{"compound": "polar Pca2₁ ZrO2 with cation-site fractions of 12.5% Y and 6.25% W", "system": "stress-free, one quasi-random Zr26Y4W2O64 cell, uniform polarization reversal with oxygen crossing the cation planes, through Pbcm", "method": "r2SCAN+rVV10", "remark": "this method missed its lab check; real films switch at far lower fields", "intrinsic coercive field from the path's steepest slope (forward) [MV/cm]": 15.4, "intrinsic coercive field from the path's steepest slope (backward) [MV/cm]": 16.2}
{"compound": "polar orthorhombic (Pca21) ZrO2 with Se on 1.56% of the anion sites", "system": "stress-free, Zr32O63Se cell, uniform polarization reversal through the tetragonal structure", "method": "PBEsol", "remark": "the same calculation in r2SCAN+rVV10 missed its lab check; the tetragonal structure is distorted; real films switch at far lower fields", "intrinsic coercive field from the path's steepest slope (forward) [MV/cm]": 14.2, "intrinsic coercive field from the path's steepest slope (backward) [MV/cm]": 20.1}